β-Si3N4 in P6_3/m, no. 176, N on the Si site, charge +2, spin 1/2, about Cs symmetry, nucleus: N with 3 Si at 1.72 to 1.73 Å, 2.8 Å from the atom with the most spin, mean of 2 alike by DD-PBE0 on HSE06 geometries → isotropic hyperfine parameter A_iso of ¹⁴N 1.45 MHz, b(¹⁴N) in A∥ = a + 2b 1.15 MHz, CQ(¹⁴N) -2.30 MHz, local spin population from Voronoi analysis 0.016 electrons
AlN, C replacing N, charge 0, spin 1/2, about Cs symmetry, nucleus: N with 4 Al at 1.89 to 1.92 Å, 3.01 Å from the atom with the most spin, mean of 2 alike by HSE → isotropic hyperfine parameter A_iso of ¹⁴N 5.59 MHz, b(¹⁴N) in A∥ = a + 2b 2.72 MHz, CQ(¹⁴N) 0.24 MHz, EFG asymmetry parameter η 0.54, local spin population from Voronoi analysis 0.049 electrons, s contribution to the site's PAW-sphere spin magnetisation 0.003 electrons
alpha-Al2O3 in R-3c, no. 167, N replacing O, charge +2, spin 1/2, about C1 symmetry, nucleus: N with 1 O at 1.44 Å and 3 Al at 1.96 to 2.11 Å, part of the defect and with the most spin by PBEsol on HSE06 geometries → isotropic hyperfine parameter A_iso of ¹⁴N 21.2 MHz, b(¹⁴N) in A∥ = a + 2b 33.7 MHz, CQ(¹⁴N) -6.98 MHz, local spin population from Voronoi analysis 0.628 electrons
wurtzite GaN in P63mc, Fe on Ga's site next to interstitial H, charge +1, spin 5/2, about C3v symmetry, nucleus: N with 1 H at 1.01 Å and 3 Ga at 1.95 Å, 3.06 Å from the atom with the most spin by PBEsol on HSE06 geometries → isotropic hyperfine parameter A_iso of ¹⁴N 0.68 MHz, b(¹⁴N) in A∥ = a + 2b 0.48 MHz, CQ(¹⁴N) 1.31 MHz, local spin population from Voronoi analysis 0.027 electrons
h-BN, complex formed by a B-site vacancy and an interstitial H atom, at the measured lattice, charge -1, spin 1/2, about C2v symmetry, nucleus: N with 3 B at 1.43 to 1.47 Å, 2.45 Å from the atom with the most spin, mean of 2 alike by r²SCAN on HSE06 geometries (remark: in a test radical the isotropic part was over 25% off the all-electron value) → isotropic hyperfine parameter A_iso of ¹⁴N 7.87 MHz, b(¹⁴N) in A∥ = a + 2b 1.45 MHz
Si2N2O in Cmc2_1, no. 36, N on the O site, charge +1, spin 1, about Cs symmetry, nucleus: N with 3 Si at 1.69 to 1.74 Å, 2.79 Å from the atom with the most spin, mean of 2 alike by r²SCAN on HSE06 geometries (remark: HSE06, which gave the structure, may spread the hole too far; in a test radical the isotropic part was over 25% off the all-electron value) → isotropic hyperfine parameter A_iso of ¹⁴N 1.21 MHz, b(¹⁴N) in A∥ = a + 2b 1.83 MHz
α-quartz SiO2 in P3221, N on O's site next to interstitial F, charge +1, spin 1/2, about C1 symmetry, nucleus: N with 1 F at 1.33 Å and 2 Si at 1.84 to 1.85 Å, part of the defect and with the most spin by DD-PBE0 on HSE06 geometries → isotropic hyperfine parameter A_iso of ¹⁴N 45.9 MHz, b(¹⁴N) in A∥ = a + 2b 44.5 MHz, local spin population from Voronoi analysis 0.822 electrons
m-ZrO2, interstitial N atom, charge +2, spin 1/2, about C1 symmetry, nucleus: N with 2 O at 1.35 to 1.36 Å and 3 Zr at 2.41 to 2.93 Å, part of the defect and with the most spin by r²SCAN on HSE06 geometries (remark: in a test radical the isotropic part was over 25% off the all-electron value) → isotropic hyperfine parameter A_iso of ¹⁴N 61.4 MHz, b(¹⁴N) in A∥ = a + 2b 42.3 MHz
4H-SiC in P6_3mc, no. 186, complex formed by N replacing C and a Si-site vacancy, 4H polytype, charge 0, spin 3/2, on the hexagonal site of C and the quasi-cubic site of Si, about Cs symmetry, nucleus: N with 3 Si at 1.78 Å, part of the defect, 3.47 Å from the atom with the most spin by DD-PBE0 on HSE06 geometries (remark: a state with opposed spins is lower; not HSE06's ground state) → isotropic hyperfine parameter A_iso of ¹⁴N 2.00 MHz, b(¹⁴N) in A∥ = a + 2b 0.88 MHz, CQ(¹⁴N) -2.10 MHz, local spin population from Voronoi analysis 0.052 electrons
argutite (GeO2), complex formed by N replacing O and an interstitial H atom, charge +1, spin 1/2, about Cs symmetry, nucleus: N with 3 Ge at 1.90 to 1.95 Å, part of the defect and with the most spin by r²SCAN on HSE06 geometries (remark: in a test radical the isotropic part was over 25% off the all-electron value) → isotropic hyperfine parameter A_iso of ¹⁴N 61.5 MHz, b(¹⁴N) in A∥ = a + 2b 42.0 MHz